{"compound": "ZnPdLa", "space_group": "Pnma", "system": "uniaxially strained by +2% along [001], zero transverse strain", "method": "HSE12s", "electronic DOS in a window of about ±0.4 eV centered on the Fermi energy [states/eV per atom]": 0.532}
{"compound": "La4Sc4Sb3As", "space_group": "Amm2", "method": "r2SCAN", "electronic DOS in a window of about ±0.4 eV centered on the Fermi energy [states/eV per atom]": 0.904}
{"compound": "Ir3CoLa2B4C2", "space_group": "P-4m2", "method": "r2SCAN", "electronic DOS in a window of about ±0.4 eV centered on the Fermi energy [states/eV per atom]": 0.549, "ΔE relative to the C222 configuration [meV atom⁻¹]": -2.612}
{"compound": "MnNi2In3", "space_group": "P4/mmm", "system": "at 3 GPa", "method": "r2SCAN", "electronic DOS in a window of about ±0.4 eV centered on the Fermi energy [states/eV per atom]": 0.466, "max. atomic spin moment ms [μB]": 3.729}
{"compound": "PdWSi", "space_group": "Pnma", "method": "vdW-DF3-opt1", "electronic DOS in a window of about ±0.4 eV centered on the Fermi energy [states/eV per atom]": 0.615}
{"compound": "Zn2Ni4TiGe", "space_group": "Immm", "method": "r2SCAN", "electronic DOS in a window of about ±0.4 eV centered on the Fermi energy [states/eV per atom]": 0.506, "relative energy taking the P4/mmm atomic ordering with 100% unlike-species pairs as zero [meV atom⁻¹]": -7.254}
{"compound": "Cu9Pd2Pt", "space_group": "P4/mmm", "system": "uniaxial [100] strain of -1%", "method": "r2SCAN", "electronic DOS in a window of about ±0.4 eV centered on the Fermi energy [states/eV per atom]": 0.390, "E(ε) − E(0) [meV atom⁻¹]": 0.331, "σ (uniaxial, tension positive) [GPa]": -0.853}
{"compound": "Co", "space_group": "P4132", "system": "-2.4% biaxial strain in the (001) plane", "method": "HISS", "remark": "doubtful: the cells may be in different spin or electronic states, so their differences needn't come from the stated change", "electronic DOS in a window of about ±0.4 eV centered on the Fermi energy [states/eV per atom]": 0.241, "spin polarization P close to the Fermi level [%]": -30.35, "max. atomic spin moment ms [μB]": 2.193, "experiment": "unstrained Co (phase not stated): ordered moment 1.71 μB (for Co, spin moment, 3d plus 4s, neutron diffraction)"}
{"compound": "MnGa4CuSe8", "space_group": "R3m", "system": "biaxial ε∥ = +4.5%, (0001) plane", "method": "mBEEF", "electronic DOS in a window of about ±0.4 eV centered on the Fermi energy [states/eV per atom]": 0.179, "spin polarization P close to the Fermi level [%]": 67.68, "max. atomic spin moment ms [μB]": 3.995}
{"compound": "MnGeTe3", "space_group": "R-3", "system": "spin-paired calculation", "method": "r2SCAN+rVV10", "electronic DOS in a window of about ±0.4 eV centered on the Fermi energy [states/eV per atom]": 1.163}
{"compound": "Co2PuSi2", "space_group": "Fmmm", "method": "WC", "electronic DOS in a window of about ±0.4 eV centered on the Fermi energy [states/eV per atom]": 1.670, "max. atomic spin moment ms [μB]": 4.645}
{"compound": "NbRu2", "space_group": "P63/mmc", "method": "PBEsol", "electronic DOS in a window of about ±0.4 eV centered on the Fermi energy [states/eV per atom]": 1.008}
{"compound": "MnSe", "space_group": "P63/mmc", "system": "FM configuration", "method": "PBEsol+SOC", "electronic DOS in a window of about ±0.4 eV centered on the Fermi energy [states/eV per atom]": 0.826, "max. atomic spin moment ms [μB]": 3.571, "largest absolute orbital contribution to an atom's magnetic moment [μB]": 0.023}
{"compound": "AuSbAs", "space_group": "P213", "method": "SOGGA", "electronic DOS in a window of about ±0.4 eV centered on the Fermi energy [states/eV per atom]": 0.386}
{"compound": "tongbaite (Cr3C2)", "system": "3 GPa", "method": "r2SCAN", "electronic DOS in a window of about ±0.4 eV centered on the Fermi energy [states/eV per atom]": 0.646}
{"compound": "TiMo2TaTe8", "space_group": "P-6m2", "method": "r2SCAN+rVV10", "electronic DOS in a window of about ±0.4 eV centered on the Fermi energy [states/eV per atom]": 0.359}
{"compound": "AgCdY10", "space_group": "Pmmm", "method": "r2SCAN", "electronic DOS in a window of about ±0.4 eV centered on the Fermi energy [states/eV per atom]": 1.439, "ΔE relative to the I4/mmm configuration [meV atom⁻¹]": -1.172}
{"compound": "ZnAgTe2", "space_group": "Cm", "method": "PBEsol", "electronic DOS in a window of about ±0.4 eV centered on the Fermi energy [states/eV per atom]": 0.485, "ΔE relative to the I-42d configuration [meV atom⁻¹]": -11.18}
{"compound": "Zn12Mn", "space_group": "Im-3", "method": "r2SCAN", "electronic DOS in a window of about ±0.4 eV centered on the Fermi energy [states/eV per atom]": 0.355, "spin polarization P close to the Fermi level [%]": -9.72, "max. atomic spin moment ms [μB]": 3.559}
{"compound": "Ti3Nb3CN5", "space_group": "P3m1", "method": "r2SCAN+rVV10", "electronic DOS in a window of about ±0.4 eV centered on the Fermi energy [states/eV per atom]": 0.441}
{"compound": "Ag3Pd3CaSr2Ba3", "space_group": "C2", "system": "biaxial ε∥ = +2%, (100) plane", "method": "LDA", "electronic DOS in a window of about ±0.4 eV centered on the Fermi energy [states/eV per atom]": 0.515}
{"compound": "Pt2Zr2VS10", "space_group": "P-3m1", "method": "rev-vdW-DF2", "electronic DOS in a window of about ±0.4 eV centered on the Fermi energy [states/eV per atom]": 0.259, "spin polarization P close to the Fermi level [%]": 58.59, "max. atomic spin moment ms [μB]": 1.169}
{"compound": "Fe6C3N2", "space_group": "R-3m", "system": "6 GPa", "method": "HSE06", "electronic DOS in a window of about ±0.4 eV centered on the Fermi energy [states/eV per atom]": 0.249}
{"compound": "CoIr9Ru2", "space_group": "P4/mmm", "system": "biaxial ε∥ = -1%, (100) plane", "method": "PBEsol", "electronic DOS in a window of about ±0.4 eV centered on the Fermi energy [states/eV per atom]": 0.974, "spin polarization P close to the Fermi level [%]": -0.22, "E(ε) − E(0) [meV atom⁻¹]": 5.928, "avg. in-plane stress (+ = tension) [GPa]": -6.989}
{"compound": "C10H6Cl2AuI4N2", "space_group": "P-1", "system": "biaxial ε∥ = -3%, (001) plane", "method": "rVV10", "electronic DOS in a window of about ±0.4 eV centered on the Fermi energy [states/eV per atom]": 0.113}
{"compound": "ZrHf3Se3Te5", "space_group": "P3m1", "system": "4 GPa", "method": "HSE06+D3(BJ)", "electronic DOS in a window of about ±0.4 eV centered on the Fermi energy [states/eV per atom]": 0.187}
{"compound": "Cd7SSe5Te", "space_group": "R3m", "method": "r2SCAN", "electronic DOS in a window of about ±0.4 eV centered on the Fermi energy [states/eV per atom]": 0.120}
{"compound": "In8CuAuNi2", "space_group": "P422", "method": "r2SCAN", "electronic DOS in a window of about ±0.4 eV centered on the Fermi energy [states/eV per atom]": 0.406}
{"compound": "AlCuIrZr", "space_group": "F-43m", "method": "HLE17", "electronic DOS in a window of about ±0.4 eV centered on the Fermi energy [states/eV per atom]": 0.687}
{"compound": "orthorhombic Cr2B", "system": "biaxial ε∥ = +3.6%, (001) plane", "method": "PBEsol", "electronic DOS in a window of about ±0.4 eV centered on the Fermi energy [states/eV per atom]": 0.859, "E(ε) − E(0) [meV atom⁻¹]": 45.07, "avg. in-plane stress (+ = tension) [GPa]": 20.54}
{"compound": "Si6C5Sn", "space_group": "P3m1", "system": "0.5 GPa", "method": "HSE06", "electronic DOS in a window of about ±0.4 eV centered on the Fermi energy [states/eV per atom]": 0.175}
{"compound": "AlIn5N3Sb3", "space_group": "Amm2", "method": "PBEsol", "electronic DOS in a window of about ±0.4 eV centered on the Fermi energy [states/eV per atom]": 0.309}